gaseous CNMe (name: methyl isocyanide) was studied in ωB97X-D3(BJ), where its shortest distance between bonded carbon and nitrogen atoms equals 1.164 Å, its r_max(C–N) equals 1.424 Å and its carbon–hydrogen bond length equals 1.090 Å.